{"formula": "Ti2InC", "sg": "P63/mmc", "case": "+2.4% biaxial strain in the (10-10) plane", "xc": "PBEsol", "volume [Å³ per atom]": 15.2}
{"formula": "TiGaSi", "sg": "Cmcm", "xc": "HSE06", "volume [Å³ per atom]": 14.9}
{"formula": "AgCd2GaTe4", "sg": "I-42m", "case": "-0.5% biaxial strain in the (001) plane", "xc": "MS1", "volume [Å³ per atom]": 32.5}
{"formula": "VAu3", "sg": "P4/mmm", "xc": "HISS", "remark": "not the ground state; doubtful", "volume [Å³ per atom]": 16.5}